{"compound": "bare Ru(0001)", "system": "reaction Me* → CH2* + H* (ligand's decomposition on a metal; following CH4 → Me* + H), 1.01 nm² cell", "method": "transition-state theory on r2SCAN+rVV10", "common logarithm of the reaction rate constant over the barrier (s⁻¹) at T = 100 °C": 8.5, "common logarithm of the reaction rate constant over the barrier (s⁻¹) at T = 200 °C": 9.4, "common logarithm of the reaction rate constant over the barrier (s⁻¹) at T = 300 °C": 10.0, "common logarithm of the reaction rate constant over the barrier (s⁻¹) at T = 400 °C": 10.4}
{"compound": "H2 adsorbed on Ir(111) precovered with 2.9 CH2CHCH2 per nm²", "system": "1.03 nm² cell", "method": "optB88-vdW//rev-vdW-DF2", "remark": "the same calculation in rev-vdW-DF2 missed its lab check on clean surfaces", "adsorption energy ΔE_ads (exothermic negative) [eV]": -0.10, "ΔE_ads relative to the clean surface (positive = weaker adsorption) [eV]": -0.04}
{"compound": "bulk InF3", "space_group": "R-3c", "system": "etch reaction InF3(s) + HI(g) → InF2I(g) + HF(g)", "method": "RPBE//r2SCAN+rVV10", "remark": "only r2SCAN+rVV10 has a lab check's verdict", "overall reaction energy per atom removed [eV]": 0.95}
{"compound": "vacancy-compensated Cd-doped ZrO2 (monoclinic, P21/c) with 6.25% Cd on cation sites and 3.12% vacancies on O sites", "system": "σ = 0, single SQS configuration, Zr30Cd2O62", "method": "r2SCAN+rVV10", "remark": "not checked against measurements", "ΔE relative to the polar Pca2_1 phase [meV per formula unit]": -25.3}
{"compound": "gas-phase reaction Mo((CH3)3CN)2Cl2 → Mo((CH3)3CN)2Cl + Cl", "method": "rev-vdW-DF2//PBE0-D3(BJ)", "remark": "not checked against measurements", "reaction enthalpy ΔrH at T = 298 K [kJ/mol]": 426.2}
{"compound": "reaction Ni(CO)4* → Ni(CO)3* + CO* on Ni/Si-terminated NiSi(111) precovered with 2.6 H per nm²", "system": "simulation cell of 1.16 nm² in the surface plane", "method": "optB88-vdW//rev-vdW-DF2", "remark": "the same calculation in rev-vdW-DF2 missed its lab check on clean surfaces' barriers; only an estimate, as no saddle converged", "TS energy vs. gas-phase reactant [eV]": -0.80}
{"compound": "gaseous WEtF5", "system": "name: ethylpentafluorotungsten", "method": "r2SCAN-D4//ωB97X-D3(BJ)", "remark": "not checked against measurements", "vertical ionization energy [eV]": 10.66, "IE_ad [eV]": 9.39, "EA_vert [eV]": 1.86, "adiabatic electron affinity (AEA) [eV]": 2.38, "vertical electron detachment energy of the anion [eV]": 2.90}
{"compound": "rhombohedral aluminum trifluoride", "system": "B substitutional on Al (BAl)", "method": "HSE06", "highest stable charge state [e]": 2, "minimum stable charge state [e]": -1}
{"compound": "Si(100)-(2×1) with every dimer capped by one OH and one H, the OH groups aligned on one side of the row", "system": "C atom (in C5H8O2; bonded to O and 2 C, and to Si of the surface) of reacted acetylacetone (enol) (inserted into a surface Si-Si bond), areal coverage of 0.85 per square nanometer", "method": "PBEsol ΔSCF on r2SCAN+rVV10 geometries", "remark": "not checked against measurements; other products may be lower", "C 1s binding energy shift vs. gas-phase acetylacetone (reference C bonded to O and 2 C, bond lengths to non-H atoms 1.25, 1.43 and 1.50 Å) [eV]": -2.19}
{"compound": "gas-phase reaction SiH3(NEtMe) → SiH3(NHMe) + C2H4", "method": "ωB97M(2)//PBE0-D3(BJ)", "remark": "not checked against measurements", "reaction enthalpy ΔHr at T = 298 K [kJ/mol]": 79.0}
{"compound": "A15 Mo3Sn", "system": "J ∥ [100] on (001), single crystal, Fuchs-Sondheimer-type diffuse surfaces with p = 0", "method": "r2SCAN + a Boltzmann size-effect model", "remark": "not checked against measurements; its bulk resistivity comes from a calculation that missed its lab check", "resistivity of a 5 nm wide square wire at 295 K [uOhm cm]": 37.5, "resistivity of a 10 nm wide square wire at 295 K [uOhm cm]": 27.2, "resistivity of a 20 nm wide square wire at 295 K [uOhm cm]": 22.1}
{"compound": "gas-phase reaction Sb(OMe)3 + H2O → Sb(OH)(OMe)2 + MeOH", "method": "PBE0-D3(BJ)", "size of the imaginary frequency along the reaction coordinate at the transition state [cm^-1]": 531, "O-H distance of the breaking bond at the TS [Å]": 1.338, "Sb-O distance of the breaking bond at the TS [Å]": 2.144, "forming O-H bond length in the transition state [Å]": 1.104, "forming Sb-O bond length in the transition state [Å]": 2.193}
{"compound": "the reaction Al(N(CH3)2)Cl* → Al(N(CH3)2)* + Cl* on Al/Ir-terminated IrAl(110)", "method": "harmonic transition-state theory on r2SCAN+rVV10//rev-vdW-DF2", "remark": "the same calculation in rev-vdW-DF2 missed its lab check on barriers", "log10 of the forward rate constant in s⁻¹ at 200 °C": 4.9, "log10 of the forward rate constant in s⁻¹ at 300 °C": 6.5, "log10 of the forward rate constant in s⁻¹ at 400 °C": 7.6, "log10(k_rev/s⁻¹) at 300 °C, per site at unit coverages": 10.7}
{"compound": "the aqueous cleavage of the P-O bond of PO(OH)2-OSi(OH)3 (a cluster model of phosphosilicate glass) by water", "system": "3 further explicit waters, in pure water, an alternative to the lowest path found, direct path with no adduct", "method": "PBE0-D3(BJ)/SMD//B3LYP-D4", "remark": "this method missed its lab check", "ΔG‡ at 25 °C (maximum rise in G from the reactants or any prior minimum) [kJ/mol]": 155.2}
{"compound": "monoclinic HfO2", "space_group": "P21/c", "system": "interstitial Rh, net spin 1 μB at charge 0 and 0 μB at charge -1", "method": "r²SCAN", "remark": "one charge is never the lowest (negative U); such energies were too low in their lab check", "vertical absorption energy for exciting an electron from the defect at charge -1 to the conduction band [eV]": 2.58}
{"compound": "Sc3Rh5B2", "space_group": "P4/mbm", "system": "r2SCAN structure", "method": "HSE06", "areal ballistic conductance for transport normal to the (001) plane [×10¹⁵ S/m²]": 0.498, "areal ballistic conductance for transport normal to the (100) plane [×10¹⁵ S/m²]": 0.254, "areal ballistic conductance for transport normal to the (110) plane [×10¹⁵ S/m²]": 0.225, "areal ballistic conductance for transport normal to the (101) plane [×10¹⁵ S/m²]": 0.490, "areal ballistic conductance for transport normal to the (111) plane [×10¹⁵ S/m²]": 0.482}